Simulation summary

## conversion of surface-bound Zn(C2H5)2 and MoF6 into surface-bound Zn(C2H5)2F and MoF5 on Mo(110)
harmonic transition-state theory on optB88-vdW//rev-vdW-DF2 results
remark: the same calculation in rev-vdW-DF2 missed its lab check on barriers; a bond is so stretched that an adsorbate may be little more than its pieces; the path may rise further; only an estimate, as no saddle converged; further bonds break past the saddle
log10 of the reverse reaction rate per site in s⁻¹ at unit coverages and 300 °C: -1.6

## dissociation of adsorbed SiClI2 into adsorbed SiClI and adsorbed I on the Si-terminated (021) surface of C49-TiSi2 (indexed with a < c < b)
harmonic transition-state theory on r2SCAN+rVV10//rev-vdW-DF2 results
remark: the same calculation in rev-vdW-DF2 missed its lab check on barriers; the barrier may be far too high, as the path may not begin at the reactant's lowest pose
log10 of the reverse reaction rate per site in s⁻¹ at unit coverages and 300 °C: 2.6

## the reaction O3* → O2* + O* on Rh(111) precovered with 6.0 O per nm², 1.01 nm² cell
harmonic transition-state theory on RPBE//rev-vdW-DF2 results
log10 of the reverse reaction rate per site in s⁻¹ at unit coverages and 300 °C: -2.5
log10 of the reactive sticking probability at 300 °C, assuming no blocking by the layer: 0.0

## elementary step *ZnO → *Zn + *O on Ru(0001)
harmonic transition-state theory on optB88-vdW//rev-vdW-DF2 results
remark: the same calculation in rev-vdW-DF2 missed its lab check on barriers; no saddle, as the path falls straight to the products; a reactant or product has no intact minimum
log10 of the reverse reaction rate per site in s⁻¹ at unit coverages and 300 °C: 8.0

## the reaction SiBrI* → SiI* + Br* on Si-terminated tetragonal MoSi2(112)
harmonic transition-state theory on r2SCAN+rVV10//rev-vdW-DF2 results
remark: the same calculation in rev-vdW-DF2 missed its lab check on barriers; the surface itself rearranges
log10 of the reverse reaction rate per site in s⁻¹ at unit coverages and 300 °C: 6.9

## the reaction AlH2I* → AlH2* + I* on Al-terminated γ-TiAl(110)
harmonic transition-state theory on r2SCAN+rVV10//rev-vdW-DF2 results
remark: the same calculation in rev-vdW-DF2 missed its lab check on barriers; the slab's lower magnetic state isn't used
log10 of the reverse reaction rate per site in s⁻¹ at unit coverages and 300 °C: 11.8
base-10 logarithm of the reactive sticking coefficient at 300 °C: 0.0